Simulation summary

At the transition-state theory on r2SCAN+rVV10 level, the etch step (*O)Si(OH)3 + H2O(g) → *OH + Si(OH)4(g) (H2O breaking the last Si-O back bond; once the site has reacted with 2 H2O) on amorphous SiO₂ with a free OH density of 1.4 nm⁻² (Si site with initial Si-O bond lengths of 1.61, 1.63, 1.63 and 1.63 Å, cleavage of the 1.63 Å bond, 1.45 nm² surface cell) (remark: this method missed its lab check on barriers; one patch of a glass that a learned potential made; one site of one small amorphous model; the products lie above the transition state; the reference surface relaxed to a lower form; the surface is metastable, as it has a lower form) shows a log10 reaction rate (s⁻¹ per free site, from gas, 1 Torr, 250 °C) of -6.3, a log10 reaction rate (s⁻¹ per free site, from gas, 1 Torr, 600 °C) of -3.1, a log₁₀ of the surface reaction rate constant k (s⁻¹) from the adsorbed state at 25 °C of -12.3, a log₁₀ of the surface reaction rate constant k (s⁻¹) from the adsorbed state at 250 °C of -2.0 and a log₁₀ of the surface reaction rate constant k (s⁻¹) from the adsorbed state at 600 °C of 3.5.
According to transition-state theory on r2SCAN+rVV10, the etch step (*Ge)2(*GeI)GeI + H2O(g) → (*Ge)2GeI(OH) + *GeHI (H2O breaking the Ge-Ge dimer bond) on germanium (100)-(2×1) with a single iodine on each dimer atom (1.28 nm² supercell) (remark: this method missed its lab check on barriers) has a log10 of the rate per empty site in s⁻¹ for gas-phase reactant at 1 Torr crossing the barrier at 25 °C of -28.2, a log10 of the rate per empty site in s⁻¹ for gas-phase reactant at 1 Torr crossing the barrier at 250 °C of -15.2, a log10 of the rate per empty site in s⁻¹ for gas-phase reactant at 1 Torr crossing the barrier at 600 °C of -8.1, a log10 k (k in s⁻¹) at 25 °C, starting from the adsorbed state of -22.3 and a log10 k (k in s⁻¹) at 250 °C, starting from the adsorbed state of -8.2.
According to transition-state theory on rev-vdW-DF2//r2SCAN+rVV10, the etch step Br2(g) → Br (held as an anion, near the surface but with no covalent bond to it) + Br (on the site's own Si and its neighbour Si), with the surface's Si-Si (the named bond) parted (the first reaction of Br2 near the Si-Si chain bond of (*Si)(*SiH)SiBr2; once the site has reacted with 1 HBr) on Si(110) with a single hydrogen atom chemisorbed on each first-layer silicon atom (cell area 1.25 nm²) (remark: r2SCAN+rVV10 missed its lab check on barriers; another bond may react more easily) has a log10 reaction rate (s⁻¹ per free site, from gas, 1 Torr, 25 °C) of 0.8, a log10 reaction rate (s⁻¹ per free site, from gas, 1 Torr, 250 °C) of 1.4, a log10 reaction rate (s⁻¹ per free site, from gas, 1 Torr, 600 °C) of 1.8, a log₁₀ of the surface reaction rate constant k (s⁻¹) from the adsorbed state at 25 °C of 4.5, a log₁₀ of the surface reaction rate constant k (s⁻¹) from the adsorbed state at 250 °C of 7.9 and a log₁₀ of the surface reaction rate constant k (s⁻¹) from the adsorbed state at 600 °C of 9.7.